Task: estimate the hybrid DFT (HSE06) result for HSe2Y (R3m) (remark: doubtful: it includes the strain energy of another functional's geometry).
Answer: formation energy -0.86 eV atom⁻¹

Q: What does RPA@r2SCAN give for CrV4 (R-3m)?
A: The formation energy is -0.03 eV atom⁻¹.

Task: estimate the MACE-MPA-0 (machine-learned potential) result for Pb4Se2SnTe3 (R3m).
Answer: formation energy -0.46 eV atom⁻¹

Q: What does RPA@r2SCAN give for Cr2In (I4/mmm)?
A: The formation energy is 0.22 eV atom⁻¹.

Q: What does DFT (PBEsol) give for PdSiGe (Pmn21)?
A: The formation energy is -0.30 eV atom⁻¹.

Q: What does hybrid DFT (HSE06) give for Hf4PdZn (Cmmm)?
A: The formation energy is -0.39 eV atom⁻¹.

Task: estimate the LAK result for PdSiZr (Pnma) (remark: doubtful: it includes the strain energy of another functional's geometry).
Answer: formation energy -0.92 eV atom⁻¹

Q: What does MACE-MPA-0 (machine-learned potential) give for BaPtInSn2 (Imm2)?
A: The formation energy is -0.66 eV atom⁻¹.

Task: estimate the hybrid DFT (HSE06) result for GeIr3 (I4/mcm).
Answer: formation energy -0.22 eV atom⁻¹

Task: estimate the DFT (PBEsol) result for Al2Co5La (I4/mmm).
Answer: formation energy -0.07 eV atom⁻¹

Q: What does hybrid DFT (HSE06) give for Y2Sc2SeS3 (Pm)?
A: The formation energy is -2.02 eV atom⁻¹.

Q: What does DFT (r2SCAN) give for Au3Ca6PdSb2 (Immm)?
A: The formation energy is -0.93 eV atom⁻¹.

Q: What does r2SCAN+rVV10 give for MnGa2S2Se2 (P1)?
A: The formation energy is -0.88 eV atom⁻¹.

Q: What does hybrid DFT (HSE06) give for BiCl6Li2Na (R3)?
A: The formation energy is -1.58 eV atom⁻¹.

Q: What does PET-OMAD-S (machine-learned potential) give for C2SiTa (P6_3mc)?
A: The formation energy is 0.08 eV atom⁻¹.

Task: estimate the SOGGA result for Ge3SSe3Sn3Te2 (Cm).
Answer: formation energy -0.29 eV atom⁻¹

Q: What does hybrid DFT (HSE06) give for HgS4Sb2 (C2/m)?
A: The formation energy is -0.26 eV atom⁻¹.

Task: estimate the MACE-MPA-0 (machine-learned potential) result for CoNi2Y3 (P4/mmm).
Answer: formation energy -0.29 eV atom⁻¹

Q: What does DFT (r2SCAN) give for Ca4Zn (I4/m)?
A: The formation energy is -0.09 eV atom⁻¹.

Q: What does vdW-DF2 give for Hf3NbRh2 (P4/mmm)?
A: The formation energy is -0.60 eV atom⁻¹.

Q: What does hybrid DFT (HSE06) give for NbTaTi (I4mm)?
A: The formation energy is 0.10 eV atom⁻¹.

Task: estimate the DFT (r2SCAN) result for HfOSn (P3m1).
Answer: formation energy -1.62 eV atom⁻¹

Task: estimate the SCAN result for F6TaTl (Fm-3m) (remark: doubtful: it includes the strain energy of another functional's geometry).
Answer: formation energy -3.10 eV atom⁻¹

Q: What does DFT (PBEsol) give for Ag8ScTa (P4/m)?
A: The formation energy is 0.02 eV atom⁻¹.

Q: What does r2SCAN+D3(BJ)-ATM give for N3NbTi2 (Immm)?
A: The formation energy is -1.73 eV atom⁻¹.

Task: estimate the DFT (r2SCAN) result for CuRbS (P6_3/mmc).
Answer: formation energy -0.82 eV atom⁻¹

Q: What does r2SCAN+SOC give for AgBPd2 (R3m) (remark: doubtful: it includes the strain energy of another functional's geometry)?
A: The formation energy is -0.14 eV atom⁻¹.

Q: What does DFT (LDA) give for Br4CsOTa (C2) (remark: doubtful: it includes the strain energy of another functional's geometry)?
A: The formation energy is -1.88 eV atom⁻¹.

Q: What does RPA@r2SCAN give for AlBAs2 (Pmn21)?
A: The formation energy is -0.20 eV atom⁻¹.

Q: What does PET-MAD-S 1.6 (machine-learned potential) give for BaLu2As2 (I4/mmm)?
A: The formation energy is -1.13 eV atom⁻¹.

Q: What does DFT (LDA) give for BiI2PSe2 (Pm)?
A: The formation energy is -0.37 eV atom⁻¹.

Task: estimate the DFT (LDA) result for Ca2Li3 (P-3m1) (remark: doubtful: it includes the strain energy of another functional's geometry).
Answer: formation energy 0.13 eV atom⁻¹